Computed values

Task: estimate the PBEsol+DMFT result for a neutral missing Cu atom in gillardite (H6Cu3NiO6Cl2) (36-atom cell).
Answer: max. long-lived d moment (PM state) 1.015 μ_B and largest equal-time local magnetic moment of any d shell 1.331 μ_B

Task: estimate the HSE06 hybrid DFT result for the GaAl4P4As (010) surface [Cm] (3.9 Å film).
Answer: E_surf 0.7 J/m²

Task: estimate the DFT-LDA result for the full-Heusler TiCo2Sn (110) surface (6.4 Å film).
Answer: magnetic moment per atom 0.0 μB/atom

Q: What does PET-MAD-S 1.6 (machine-learned potential) give for a neutral missing Al atom (site 1 of 2) in TiRu4Al3 [I4/mmm] (32-atom cell, from the pure elements)?
A: The E_form is 5.0 eV.

Q: What does r2SCAN+SOC give for the Hf3TaNb2C6 (010) surface [C2/m] (4.8 Å film)?
A: The density of states within about 0.2 eV of the Fermi energy is 0.453 states/eV per atom.

Q: What does DFT (PBEsol) give for YPtP [P-6m2]?
A: The density of states within about 0.2 eV of the Fermi energy is 0.388 states/eV per atom and the Fermi-surface average of v_F is 5.346 10⁵ m/s.

Task: estimate the r2SCAN+rVV10 result for a nanosheet of manganese disulfide [R-3m] (1 layer).
Answer: cleavage energy 0.2 J/m²

Q: What does MS0 give for a neutral Cu-on-Ti antisite defect (next to 4 Al and 8 Ti) in Ti4CuAl [P4/mmm] (24-atom cell) (remark: doubtful: the average over energy may be far from the value at the Fermi level itself, and can even change the other way)?
A: The density of states within about 0.4 eV of the Fermi energy is 0.821 states/eV per atom.

Q: What does DFT (PBEsol) give for Hg substituting for Zn in Cd3ZnS4 [R3m] (1 in 4)?
A: The calculated maximum bandgap in the neighbourhood of the Fermi energy is 0.965 eV and the calculated energy separation between the highest filled and lowest empty states is 0.965 eV.

Q: What does PET-MAD-S 1.6 (machine-learned potential) give for Cd at the In position (site 1 of 2) in CaIn6Sn [P4/mmm] (1 in 24)?
A: The substitution energy E_sub is 0.1 eV.

Q: What does vdW-DF2 give for the B20 PtAl (001) surface (4.9 Å film) (remark: doubtful)?
A: The density of states within about 0.2 eV of the Fermi energy is 0.392 states/eV per atom.

Task: estimate the r2SCAN meta-GGA result for Sc3Zr5N8 [R-3m].
Answer: cell parameter a 6.435 Å and unit cell dimension c 15.78 Å

Q: What does DFT (PBEsol) give for LaPt4Au8 [I4/mmm]?
A: The E_f is -0.3 eV/atom.

Task: estimate the HSE06 hybrid DFT result for In at the Sn position (site 1 of 2) in ZrSn3Se8 [P-1] (1 in 6).
Answer: calculated energy separation between the highest filled and lowest empty states 0.000 eV

Q: What does r2SCAN meta-GGA give for the YbPdZn (001) surface [Pnma] (15.6 Å film)?
A: The E_surf is 1.2 J/m².

Q: What does DFT-LDA give for Nb at the Ta position in TaWS2Te2 [P-6m2] (25% Nb) (remark: doubtful: the cells may differ in a second way, such as a distortion that only some of them made, so their differences needn't come from the stated change)?
A: The density of states within about 0.4 eV of the Fermi energy is 0.613 states/eV per atom.